Formula & Space group & Theory & Result \\
\hline
GaTeI$_7$ & Pc, No. 7 & r2SCAN+rVV10 & conduction-band density-of-states effective mass 5.1 mₑ; effective density of states in the conduction band at 300 K 2.9e+20 per cm³; energy difference between the first and second conduction bands 0.00 eV; hole effective mass m$_h$* 1.9 mₑ; valence band DOS mass 2.4 mₑ; valence band effective density of states N$_v$ at 300 K 9.5e+19 per cm³ \\
Zn$_2$Co$_3$O$_8$ & P$\bar{1}$, No. 2 & r2SCAN+U & conduction-band density-of-states effective mass 13 mₑ; effective density of states in the conduction band at 300 K 1.2e+21 per cm³; gap to the next-higher conduction band in the same spin channel 0.11 eV; hole effective mass m$_h$* 3.1 mₑ; valence band DOS mass 5.1 mₑ; valence band effective density of states N$_v$ at 300 K 2.9e+20 per cm³ \\
C$_{14}$H$_{16}$N$_2$O$_2$ & P2$_1$, No. 4 & r2SCAN+rVV10 & conduction-band density-of-states effective mass 8.2 mₑ; effective density of states in the conduction band at 300 K 5.9e+20 per cm³; energy difference between the first and second conduction bands 0.00 eV; hole effective mass m$_h$* 26 mₑ; valence band DOS mass 13 mₑ; valence band effective density of states N$_v$ at 300 K 1.1e+21 per cm³ \\
K$_6$HBr$_3$Cl$_2$ & C2/m, No. 12 & r2SCAN+rVV10 & conduction-band density-of-states effective mass 1.2 mₑ; effective density of states in the conduction band at 300 K 3.5e+19 per cm³; energy difference between the first and second conduction bands 0.85 eV; hole effective mass m$_h$* 25 mₑ; valence band DOS mass 17 mₑ; valence band effective density of states N$_v$ at 300 K 1.8e+21 per cm³ \\
(NH$_4$)$_2$Ni(H$_2$P$_2$O$_7$)$_2$·2H$_2$O & P$\bar{1}$, No. 2 & r2SCAN+U+rVV10 & conduction-band density-of-states effective mass 11 mₑ; effective density of states in the conduction band at 300 K 9.5e+20 per cm³; gap to the next-higher conduction band in the same spin channel 0.12 eV; exchange splitting between the conduction band minima of the two spin channels 0.57 eV; hole effective mass m$_h$* 22 mₑ; valence band DOS mass 9.6 mₑ \\
TlPt(SO$_4$)$_2$ & C2/m, No. 12 & DFT-r2SCAN & conduction-band density-of-states effective mass 4.5 mₑ; effective density of states in the conduction band at 300 K 2.4e+20 per cm³; gap to the next-higher conduction band in the same spin channel 0.33 eV; hole effective mass m$_h$* 10 mₑ; valence band DOS mass 9.9 mₑ; valence band effective density of states N$_v$ at 300 K 7.8e+20 per cm³ \\
LiSrRuF$_6$ & P312, No. 149 & DFT-r2SCAN & conduction-band density-of-states effective mass 17 mₑ; effective density of states in the conduction band at 300 K 1.8e+21 per cm³; gap to the next-higher conduction band in the same spin channel 1.81 eV; exchange splitting between the conduction band minima of the two spin channels 1.56 eV; valence band DOS mass 28 mₑ; valence band effective density of states N$_v$ at 300 K 3.6e+21 per cm³ \\
Cs$_2$BaPu$_2$O$_7$ & I4/mmm, No. 139 & DFT-r2SCAN & conduction-band density-of-states effective mass 17 mₑ; effective density of states in the conduction band at 300 K 1.7e+21 per cm³; gap to the next-higher conduction band in the same spin channel 0.00 eV; hole effective mass m$_h$* 9.7 mₑ; valence band DOS mass 7.6 mₑ; valence band effective density of states N$_v$ at 300 K 5.3e+20 per cm³ \\
manganese(II) tungstate & Cmcm, No. 63 & r2SCAN+U & conduction-band density-of-states effective mass 6.1 mₑ; effective density of states in the conduction band at 300 K 3.8e+20 per cm³; gap to the next-higher conduction band in the same spin channel 0.00 eV; hole effective mass m$_h$* 12 mₑ; valence band DOS mass 16 mₑ; valence band effective density of states N$_v$ at 300 K 1.5e+21 per cm³ \\
potassium triselenide & Cmc2$_1$, No. 36 & r2SCAN+rVV10 & conduction-band density-of-states effective mass 0.96 mₑ; effective density of states in the conduction band at 300 K 2.4e+19 per cm³; energy difference between the first and second conduction bands 0.97 eV; hole effective mass m$_h$* 1.9 mₑ; valence band DOS mass 3.7 mₑ; valence band effective density of states N$_v$ at 300 K 1.8e+20 per cm³ \\
Cs$_2$LiIr(CN)$_6$ & Fm$\bar{3}$m, No. 225 & DFT-r2SCAN & conduction-band density-of-states effective mass 8.8 mₑ; effective density of states in the conduction band at 300 K 6.5e+20 per cm³; energy difference between the first and second conduction bands 0.00 eV; hole effective mass m$_h$* 2.7 mₑ; valence band DOS mass 11 mₑ; valence band effective density of states N$_v$ at 300 K 9.5e+20 per cm³ \\
Rb$_2$Tl$_3$InCl$_6$ & C2/m, No. 12 & r2SCAN+rVV10 & conduction-band density-of-states effective mass 0.83 mₑ; effective density of states in the conduction band at 300 K 1.9e+19 per cm³; energy difference between the first and second conduction bands 0.51 eV; hole effective mass m$_h$* 0.77 mₑ; valence band DOS mass 1.7 mₑ; valence band effective density of states N$_v$ at 300 K 5.7e+19 per cm³ \\